{"formula": "amorphous Ga-Zn mixed oxide with a molar Ga-to-Zn ratio of 1:5", "case": "Zn atom (neighbours O at 1.92, 1.96 and 2.02 Å; nearest metal Zn at 2.76 Å; 4.76 Å from the defect) with the most spin in its sphere at an O vacancy holding one H (charge 0; as H on metal; the missing O was bonded to 4 Zn; nearest metals Zn at 1.8 Å, Zn at 1.9 Å, Zn at 2.1 Å, Zn at 2.4 Å and Zn at 3.6 Å)", "xc": "HSE06 on r²SCAN geometries", "remark": "not checked against measurements; a learned potential made the glass; the isotropic part lacks core polarization; this form is never the stable one in HSE06", "⁶⁷Zn isotropic hf coupling [MHz]": 422, "⁶⁷Zn hyperfine tensor eigenvalue closest to zero [MHz]": 410, "intermediate-magnitude principal component of the zinc-67 hyperfine interaction [MHz]": 411, "largest-magnitude ⁶⁷Zn A-tensor principal component [MHz]": 446}
{"formula": "a-Si2N2O with coverages of 1.7 nm⁻² for NH2, 3.4 nm⁻² for OH and 3.4 nm⁻² for NH", "case": "etch step (*NH)(*O)SiF2 + HF(g) + H2O(g) → (*O)SiF3···*NH2 + H2O(g) (HF adding across the Si-N back bond, with H2O as the proton's relay; once the site has reacted with 1 HF), Si–F = 1.58/1.60 Å, Si–O = 1.62 Å and Si–N = 1.68 Å at the reacting Si before the step, 1.18 nm² supercell", "xc": "transition-state theory on RPBE//r²SCAN+rVV10", "remark": "r2SCAN+rVV10 missed its lab check on barriers; a higher saddle may lie on the way; a lower path may exist; its edge-sharing tetrahedra may be unusually reactive; one patch of a glass that a learned potential made; one site of one small amorphous model; the surface is metastable, as it has a lower form", "log10 of the forward rate constant (s⁻¹) at 25 °C, starting from the adsorbed reactant": -20.2, "log10 of the forward rate constant (s⁻¹) at 250 °C, starting from the adsorbed reactant": -6.7, "log10 of the forward rate constant (s⁻¹) at 600 °C, starting from the adsorbed reactant": 0.4}
{"formula": "reaction NH3* → NH2* + H* on Rh(111) precovered with 1.3 hfac per nm²", "case": "1.57 nm² cell, hfac: hexafluoroacetylacetonate", "xc": "rev-vdW-DF2", "N-H bond length in the transition state (breaking bond) [Å]": 1.46, "modulus of the imaginary harmonic frequency of the transition structure on a rigid slab [cm^-1]": 1134, "q_Bader(ads) at the TS [e]": 0.04, "ZPVE correction to the forward barrier height [eV]": -0.19}
{"formula": "one H-for-Al substitution 5.7 Å deep in NiAl(100) with Al termination", "case": "H sitting off-center within the vacancy, E_f of the vacancy included", "xc": "BEEF-vdW on rescaled rev-vdW-DF2 geometries", "remark": "the same calculation in rev-vdW-DF2 missed its lab check on pure metals; the clean slab may be magnetic", "substitution energy of H for Al, H from gaseous ½ H2, Al returned to solid Al [eV]": 2.79}
{"formula": "the aqueous cleavage of the Si-Ge bond of Si(OH)3-GeH3 (a cluster model of SiGe) by acid hydrolysis with H3O⁺", "case": "3 further explicit waters, etchant at 1 mol/L, associative path", "xc": "ωB97M-V/C-PCM//B3LYP-D4", "remark": "this method missed its lab check; probably too high, as the hydronium must stay beside the bond; ωB97M-V's barriers for Ge and SiGe are far above those from measured etch rates", "maximum Gibbs energy rise from the reactants or any minimum to a later transition state at 25 °C [kJ mol⁻¹]": 141.5, "decadic logarithm of the Eyring–Polanyi rate per bond in s⁻¹ at 25 °C with etchant at 1 mol dm⁻³": -12.0}
{"formula": "isolated slab with 6 metal-atom layers built from bulk P42/nmc HfO2 in the (101) orientation", "case": "(hkl) on the 3.6 × 3.6 × 5.2 Å cell, 2 H2O taken up per face, 2 Gd replacing Hf plus 1 O vacancy per 45 Å² in-plane cell, dopants in the mid-film layers", "xc": "r²SCAN on r²SCAN+rVV10 geometries", "remark": "not checked against measurements; the doped film is only metastable; sensitive to the arrangement of H; its sign can depend on which middle layer the dopants took", "doping-induced change in the work function difference between faces (initially higher vacuum-level face minus initially lower) [eV]": 0.84}
{"formula": "CH3CH2I* → CH2CH2I* + H* on Ir(111) precovered with 7.8 CO/nm²", "case": "simulation cell of 1.03 nm² in the surface plane", "xc": "harmonic transition-state theory on r²SCAN+rVV10//rev-vdW-DF2", "remark": "the same calculation in rev-vdW-DF2 missed its lab check on clean surfaces' barriers; the layer rearranges into a higher form than its reference, and a lower one may exist; the barrier may be too high, as the path starts above the reactants' lowest state", "log10 k_fwd (s⁻¹) at 200 °C": -3.7, "log10 k_fwd (s⁻¹) at 300 °C": -1.1, "log10 k_fwd (s⁻¹) at 400 °C": 0.8, "log10(k_rev/s⁻¹) at 300 °C, per site at unit coverages": 3.4}
{"formula": "gas-phase abstraction Rh(EtCp)(CO)2 + Br → Rh(cyclo[C(CHCH3)CHCHCHCH])(CO)2 + HBr", "xc": "PW6B95-D3(BJ)//ωB97X-D3(BJ)", "remark": "the same calculation in ωB97M-V missed its lab check on activation energies; the saddle lies below the separated products", "enthalpy of activation at 298 K (doublet pathway, from separated reactants) [kJ mol⁻¹]": -22.2}
{"formula": "amorphous phase of In-Ga-Zn-O with 1:4:1 cation stoichiometry", "case": "O atom (bonded to 1 In, 1 Ga and 1 Zn at 1.84 to 2.07 Å), sample 6, generated by quenching, no defect introduced", "xc": "LAK on r²SCAN geometries", "remark": "such values missed their lab check; a learned potential made the glass; the sign means little, as η is near 1", "NQCC C_Q for ¹⁷O [MHz]": 5.22}
{"formula": "the reactant complex of the gas-phase oxidative addition Rh(EtCp)(CO) + H2S → RhH(EtCp)(SH)(CO)", "case": "singlet", "xc": "r²SCAN-D4//ωB97X-D3(BJ)", "remark": "not checked against measurements", "relative enthalpy ΔH at 298 K (isolated reactants taken as zero) [kJ mol⁻¹]": -139.4}
{"formula": "NiSi2", "sg": "Fm-3m", "case": "dissolved Al, rich limits set by the pure elements or spontaneous vacancies, ignoring other compounds", "xc": "optB86b-vdW on r²SCAN geometries", "remark": "the same calculation in r2SCAN missed its lab check; this route is in doubt", "activation energy for Si-vacancy-mediated diffusion at equilibrium under Ni-rich conditions, referenced to the most stable site [eV]": 1.36, "equilibrium E_a for Si-vacancy-assisted diffusion from the ground-state site, Si-rich [eV]": 1.85}
{"formula": "(Zn, W) co-doped monoclinic Hf0.5Zr0.5O2 (P21/c) with 6.25% Zn and 6.25% W on the cation sites", "case": "0 GPa, Hf14Zr14Zn2W2O64 quasirandom supercell, single configuration", "xc": "r²SCAN+rVV10", "monoclinic β angle [°]": 99.1, "V per cation [Å³]": 34.30}
{"formula": "clean monoclinic HfO2(-111) surface", "case": "F atom (bonded to Si, and to Hf of the surface; F-Si 1.80 Å, F-surface Hf 2.19 Å) of intact adsorbed SiF4, 0.76 nm⁻² coverage", "xc": "HSE06 ΔSCF on r²SCAN+rVV10 geometries", "remark": "not checked against measurements; at best metastable, as a reacted form is lower", "E_B(F 1s) − E_B(F 1s, F bonded to Si in SiF4 gas) [eV]": -3.79}
{"formula": "a Si dangling bond (backed by three O) near the interface of SiO2 on Si(001) under 1.5% biaxial compression", "case": "3.6 Å into the amorphous SiO2 from interface 2, total charge 0, reaction: Si• + H2 → Si-H + H", "xc": "r²SCAN+rVV10 + transition-state theory with a kT/h prefactor", "remark": "one path at one site in one model; the same calculation in HSE06 missed its lab check", "log10(k_f/s⁻¹) with zero-point energy correction at 125 °C": 8.6, "log10(k_f/s⁻¹) with zero-point energy correction at 400 °C": 10.6}
{"formula": "first transition state for acid hydrolysis with H3O⁺ of the In-As bond between In(OH)2(H2O) and AsH2 in an InAs cluster model, in water", "case": "3 further explicit waters, etchant at 1 mol/L, hydrolysis; at this point: 3 H transfers", "xc": "B3LYP-D4/C-PCM", "abs(ν_imag) [cm^-1]": 1090}
{"formula": "aluminium nitride", "case": "Zr_Al center, charge 0, spin 1/2, about Cs symmetry, nucleus: Al with 4 N at 1.87 to 1.91 Å, 3.3 Å from the atom with the most spin", "xc": "HSE06", "²⁷Al quadrupolar coupling constant [MHz]": -3.06, "η": 0.78, "Voronoi spin population of the atom [electrons]": 0.013, "s-projected spin magnetization within the atom's PAW sphere [electrons]": 0.002, "p-projected spin magnetization within the atom's PAW sphere [electrons]": 0.003, "N_d↑ − N_d↓ in the atom's PAW sphere [electrons]": 0.002}
{"formula": "rhombohedral barium metatitanate", "sg": "R3m", "case": "Au_Ba center", "xc": "r²SCAN with HSE06 band edges", "remark": "spin-orbit coupling matters here, and is left out; less sure for a partly filled d or f shell; the carriers may be the host's own; a charge may not be stable; the host's gap is unsure; this method missed its lab check", "charge-state transition level (+3/+2) referenced to the VBM [eV]": 0.35, "charge-state transition level (+3/+2) under the CBM [eV]": 3.61, "charge-state transition level (+2/+1) referenced to the VBM [eV]": 0.37, "charge-state transition level (+2/+1) under the CBM [eV]": 3.59}
{"formula": "amorphous In-Ga-Zn oxide (In:Ga:Zn = 2:3:1)", "case": "O atom (bonded to 2 Ga and 1 Zn at 1.82 to 1.98 Å), defect-free, quenched sample 4", "xc": "LAK on r²SCAN geometries", "remark": "such values missed their lab check; a learned potential made the glass", "NQCC C_Q for ¹⁷O [MHz]": 3.68}
{"formula": "SiH2I2* → SiH2I* + I* on Co/Si-terminated CoSi(100) with 1.9 (EtCp) per nm² already adsorbed", "case": "simulation cell of 1.56 nm² in the surface plane", "xc": "rev-vdW-DF2", "remark": "this method missed its lab check on clean surfaces' barriers; the barrier may be too low, as DFT didn't follow the whole path", "E_TS − E(separately adsorbed products) [eV]": 1.53, "E_TS relative to the gas-phase reactant [eV]": -1.62}
{"formula": "OsAl", "sg": "Pm-3m", "case": "Cu_Al center", "xc": "RPBE on r²SCAN geometries", "remark": "not checked against measurements", "Cu impurity formation energy, referenced to bulk Cu and bulk Al [eV]": 2.02}
{"formula": "a shorted capacitor of polar (Pca21) Hf0.5Zr0.5O2 (111) between Ir(111) electrodes", "case": "6 cation planes thick, ordered alloy, fcc Ir strained to fit the film, abrupt single-domain model, polarization counted from cubic fluorite, with 1/2 O added for each outermost cation at its top interface, polarized toward the top interface", "xc": "RPBE on r²SCAN+rVV10 geometries", "remark": "the same calculation in HSE06 missed its lab check", "electron Schottky barrier height with polarization pointing away from the interface [eV]": 1.96, "Φ_n (P pointing toward the interface) [eV]": 2.35, "φ_Bp at the interface where P points from the electrode into the film [eV]": 2.19, "p-type Schottky barrier with polarisation pointing towards the interface [eV]": 1.80}
{"formula": "InAs (F-43m) with Sn on 6.25% of the As sites (1.1×10²¹ cm⁻³)", "case": "periodic array of neutral dopants, at the undoped r2SCAN+rVV10 lattice, no spin-orbit coupling", "xc": "LAK on r²SCAN geometries", "remark": "not checked against measurements; the band is ill-defined at some k-points; the mass is rough, as the band is strongly mixed", "ratio of doped to pristine band group velocity at the Fermi level, with supercell folding corrected for": 1.04}
{"formula": "a bilayer of GaSe-type GaInS2 (S-Ga-In-S from the bottom) on SnS2 in AbC AbbA stacking", "case": "sites lettered from the bottom, anions in capitals, strained to a common lattice", "xc": "LDA", "remark": "not checked against measurements", "valence band edge E_v relative to the vacuum above the top surface [eV]": -6.627, "conduction band minimum relative to the top vacuum level [eV]": -5.764}
{"formula": "hafnium diboride", "sg": "P6/mmm", "case": "solute La atoms, Δμ_i ≤ 0 and vacancy E_f ≥ 0 as the only bounds on the rich limits, no limits from other compounds", "xc": "r2SCAN", "remark": "this method missed its lab check; may not be converged with the cell's size; this route is in doubt", "equilibrium E_a for Hf-vacancy-assisted diffusion from the ground-state site, Hf-rich [eV]": 10.96, "activation energy for Hf-vacancy-mediated diffusion at equilibrium under B-rich conditions, referenced to the most stable site [eV]": 7.75}
{"formula": "O vacancy with added H near the interface of amorphous Al2O3 on β-Ga2O3(-201)", "case": "interface 1, 6.0 Å deep in β-Ga2O3", "xc": "HISS", "remark": "one site in one model; shallow levels aren't counted; the passivant doesn't stay bonded at the defect; its depth differs with its charge", "most stable charge state q with Fermi level at the valence-band maximum of β-Ga2O3 [e]": 3, "ground-state charge q at the n-type limit (E_F = CBM) of β-Ga2O3 [e]": 1}
{"formula": "ordered ZnSe0.25S0.75", "sg": "P-43m", "case": "Cl_i center, ordered alloy", "xc": "r²SCAN with HSE06 band edges", "remark": "a lower state may be missing", "ZPL position for electron capture by a center of charge 0 [eV]": 1.64, "Franck–Condon relaxation energy on electron trapping by the 0 charge state [eV]": 1.16, "average phonon energy for electron capture in charge state 0 [meV]": 28, "classical ΔE_b for nonradiative electron capture at charge 0 [eV]": 0.05}
{"formula": "W(CO)6 adsorbed on hydroxylated wurtzite ZnO(0001), with 5.6 bridging OH per nm²", "case": "coverage 0.92 per nm², intact", "xc": "r²SCAN+rVV10", "remark": "the slab has an unscreened polarization field; a bond of the surface opens", "shortest interfacial O-Zn bond, adsorbate O to substrate Zn [Å]": 2.00, "shortest interfacial C-O bond, adsorbate C to substrate O [Å]": 1.30, "maximum adsorption-induced W–C bond length change [Å]": 0.227, "maximum adsorption-induced C–O bond length change [Å]": 0.126}
{"formula": "cubic yttrium sesquioxide", "case": "Ge_Y-Al_Y, ground-state configuration in each charge state", "xc": "r2SCAN", "remark": "not checked against measurements", "defect relaxation volume in charge state -1 at E_F = E_VBM [Å³]": -7.7, "relaxation volume in charge state -1 with the Fermi level at the conduction band minimum [Å³]": -12.1, "minimum dE_f/dε over defect orientations for biaxial tensile strain in the (001) plane, q = -1, E_F at the VBM [meV/%]": 42, "largest (most positive) strain derivative of the formation energy among defect orientations, (001) biaxial tension, charge state -1, Fermi level at the valence band maximum [meV/%]": 98, "strain sensitivity of the defect formation energy under [110] uniaxial tensile stress, signed minimum over orientations (q = -1, Fermi level at VBM) [meV/%]": 0, "formation energy change per unit tensile strain under [110] uniaxial stress, highest value over orientations, q = -1, E_F at the valence band maximum [meV/%]": 59}
{"formula": "substitutional Ti on Si sites at the WSi2(110)/TaN(0001) interface (tetragonal WSi2, Ta-terminated WC-type TaN)", "case": "areal solute density 1/0.71 nm⁻², commensurate 4:9 surface cells, θ = 0.2°, ε(TaN) = 3.1%, 2.3%", "xc": "RPBE", "remark": "not checked against measurements; an idealized interface, with no sites tried inside the TaN", "min E_seg vs. substitutional solute in bulk WSi2 (E_seg < 0: segregation favored) [eV]": -1.16}
{"formula": "gallium mononitride", "case": "Cd_Ga-B_Ga, charge -1, C1 symmetry, local vibrational mode: the 6th highest of 7, in a phonon gap", "xc": "r2SCAN", "remark": "its lab check passed, but had no case like this", "Δω_harm (¹¹B→¹⁰B at defect B) [cm^-1]": 4.8}
{"formula": "bare Co(0001)", "case": "surface Co atom (bonded to 9 Co, and to Mg of the adsorbate; 0.1 Å below the adsorbate-free surface's top heavy atom; one of 3 alike) beside intact adsorbed MgCp2, coverage 1.19 per nm²", "xc": "RPBE ΔSCF on r²SCAN+rVV10 geometries", "remark": "its lab check passed, but had no case like this; partly dissociated, with a bond stretched by over 18%; its calibration, in a metal, may not carry over; at best metastable, as a reacted form is lower; about the mean of a spin-split line", "Co 2p3/2 BE (vs. E_F, one-point calibration to experiment) [eV]": 778.17}
{"formula": "bare (0001)-oriented Ru", "case": "band of the C-C stretch of CH bonded to two C and Co (the lower in wavenumber of 2 such; one mode per cell) at the reacting site after the step CoCp(CO)2 → Co(C5H5)(CO)* + CO*, lateral cell size 1.0 nm²", "xc": "rev-vdW-DF2", "remark": "the product may have lower forms", "average length of the stretching bonds [Å]": 1.432}